Simulation summary

HSE06 ΔSCF on r2SCAN+rVV10 geometries gives a surface O atom (bonded to 2 Al; 4.9 Å below the adsorbate-free surface's top heavy atom) beside reacted Mo(NtBu)2(NMe2)2 (turned into C12H31MoN4 (with H from the slab, on O)) on amorphous Al2O3 surface with OH at an areal density of 7.2 nm⁻² (surface coverage 0.45 nm⁻²) (remark: its lab check passed, but had no case like this; one small patch, and a learned potential made the glass; the surface is metastable, as it has a lower form; other products may be lower) a BE(O 1s) relative to E_vac of the surface prior to adsorption (single-line experimental calibration) of 534.54 eV and an oxygen 1s core-electron binding energy shift (ΔCEBE) from the same level in the substrate of -1.45 eV.

DFT-PBEsol gives the solute Mo on the (111) surface of Ir (Fm-3m) (unreconstructed, with the B step (close-packed, with a triangular microfacet), on the vicinal (332) surface with terraces 12.5 Å wide, one Mo per 8.1 Å of step, with Mo attached to the step as an adatom) (remark: converged only to about 0.04 eV) a work function change relative to the clean surface of -0.35 eV.

rev-vdW-DF2 gives a single Ga adatom on bare GaAs(110) (remark: the same calculation in r2SCAN+rVV10 missed its lab check on barriers) a hopping barrier along the easiest diffusion direction of 0.131 eV and a hopping diffusion barrier along the second easiest direction of 0.457 eV.

ωB97M-V/C-PCM//B3LYP-D4 gives the aqueous cleavage of the Zn-O bond of Zn(OH)(H2O)2-OZn(OH)(H2O)2 (a cluster model of an oxide of In, Ga, Zn or Sn, such as IGZO or ITO) by H2O2 (keeping its O-O bond) (3 extra explicit H2O, [etchant] = 1 M, incoming ligand coordinates to the metal first) (remark: this method missed its lab check; the change with temperature is unreliable; the metal has fewer neighbors than in many solids, so may react far more easily than its film; the metal may hold too few waters; ωB97M-V's barriers on metals are below measured ones; forms with a further bridge, which can be much lower, were left out) a base-10 logarithm of the per-bond Eyring rate in s⁻¹ at 80 °C and an etchant concentration of 1 mol L⁻¹ of 8.1.

DFT-r2SCAN gives La migration by the interstitial mechanism in cubic Sc2O3 (Ia-3) (path: the lowest for long-range travel, charge +3) (remark: a rival form or path lies close; not checked against measurements) a diffusion barrier at -1.5% volume change under isotropic (hydrostatic) strain of 2.817 eV, a diffusion barrier at +1.5% volume change under isotropic (hydrostatic) strain of 2.580 eV, an Em at +2% biaxial (001) in-plane strain, most favourable orientation of 2.334 eV, an activation energy for migration in the most favorable orientation, uniaxially stressed along [110] to -1% strain of 2.680 eV and an activation energy for migration in the most favorable orientation, uniaxially stressed along [110] to +1% strain of 2.629 eV.

DFT-HSE06 gives the Si–Y complex (Si_Ge–Y_Ge) in α-quartz germania (charge 0, spin 1/2, about C1 symmetry, nucleus: Ge with 4 O at 1.73 to 1.74 Å, 4.42 Å from the atom with the most spin) (remark: a lower, rearranged state exists; the isotropic part lacks core polarization) a principal HFCC A(⁷³Ge), smallest in magnitude of 0.71 MHz, a ⁷³Ge hyperfine principal value A2 (ordered by magnitude) of 0.76 MHz and a ⁷³Ge principal hyperfine coupling constant (largest in magnitude) of 0.78 MHz.

HSE06 (partly with r2SCAN force constants) + T-matrix predicts that F at an interstitial site in diamond (carbon) (net charge +1 e) (remark: not checked against measurements; from a small supercell, whose images affect the defect strongly; rough, as an atom is too loosely held to be harmonic) has a lowest resonance frequency in phonon scattering from the phase shifts, including broad resonances of 2.3 THz.

HISS predicts that an Al vacancy near the interface of Al0.5Ga0.5N strained in-plane to the GaN(0001) lattice (1.0 Å into the Al0.5Ga0.5N from interface 2, the N face, (000-1), of GaN against Al0.5Ga0.5N, at a site bonded to 4 N, Fermi level at the VBM of GaN, against fcc Al) (remark: one site in one model; the defect moves or rebonds away from this site; a hybrid's energy for a metal is a doubtful reference; not checked against measurements) has a defect formation energy in charge state +2 of 8.35 eV.

transition-state theory on r2SCAN+rVV10 with PBEsol's prefactor gives a single W adatom on Pd(100) (remark: this method missed its lab check on barriers; the adatom is metastable, as it's lower once it enters or rearranges the surface; the slab's magnetism may be an artefact) a hopping rate per path in the easiest direction at 25 °C of 3.6e-25 s⁻¹, a hopping rate per path in the easiest direction at 100 °C of 1e-17 s⁻¹, a hopping rate per path in the easiest direction at 250 °C of 3e-09 s⁻¹ and a hopping rate per path in the easiest direction at 400 °C of 0.00015 s⁻¹.

optB88-vdW//rev-vdW-DF2 gives decomposition of Ni(CO)* to Ni* + CO* on Al/Ni-terminated NiAl(110) pre-dosed with 4.3 Al(CH3) per nm² (cell cross-section 0.94 nm^2) (remark: the same calculation in rev-vdW-DF2 missed its lab check on clean surfaces' barriers; the barrier may be too high, as the path starts above the reactants' lowest state) a forward barrier Ea,fwd, referenced to the adsorbed reactant of 1.86 eV, a reverse activation barrier from the separately adsorbed products of 1.25 eV and a ΔETS relative to the clean surface (gas-phase reference for both) of -0.52 eV.

PBEsol on HSE06 geometries gives the B–N complex (B_Al–N_i) in 2H-aluminum nitride (q = 0, S = 1/2, approximate Cs symmetry) a N↑ − N↓ summed over all Al atoms of 0.08 electrons, a N↑ − N↓ summed over all B atoms of 0.00 electrons and a N↑ − N↓ summed over all N atoms of 0.92 electrons.

r2SCAN ΔSCF gives an O atom (of a hydroxyl; neighbours Ga at 1.84 Å (which has 4 O), Zn at 2.11 Å (5 O); H at 0.989 Å; 0.99 Å from the defect) at an O vacancy holding two H (charge +2; as one H on metal and a hydroxyl; the missing O was bonded to 2 Ga and 1 Zn; nearest metals Ga at 1.7 Å, Zn at 2.1 Å, Ga at 2.9 Å, Ga at 3.1 Å and Zn at 3.3 Å) in a-In–Ga–Zn–O with cation ratio In:Ga:Zn = 1:2:1 (remark: a learned potential made the glass; includes a lasting rearrangement of the glass; without the cell's charged background, about 0.2 eV higher per unit of positive charge) an EB(O 1s) − ⟨EB(O 1s, defect-free film)⟩ of 1.14 eV.